DFT results

Formula, Symmetry, System, Theory, Remark, Electron effective mass [mₑ]
C26H16O2, P2_1/c, (010) plane strained biaxially by +1%, r2SCAN+D3(BJ), -, 1.56
Ba2SrMgS4, P2/m, -, DFT (LDA), -, 0.40
Cu1 F4 La1, P4/mmm, -, DFT-HSE06, -, 0.56
C4 Te6, P2_1/c, -, HSE06+D3(BJ), -, 0.66
Li1 Lu1 S2, R-3m, "biaxially strained by -4.5% in the (0001) plane, cell otherwise fixed", TM, -, 0.37
Cl1 Te1, P-1, -, r2SCAN+SOC, -, 0.35
Al4 Ga2 Lu1 P7, Imm2, at 1 GPa, DFT-PBEsol, -, 2.12
C6H8P2, P2_1/c, -, TASK, -, 0.50
Fr4 Mg2 Se3 Te1, Cm, -, DFT-PBEsol, -, 0.20
C4H8N2S4, C2/m, -, r2SCAN+D3(BJ), doubtful, 1.52
C10H7N3, P-1, -, rVV10, doubtful, 3.64
In4SiGeS10, P1, -, DFT-r2SCAN, -, 0.34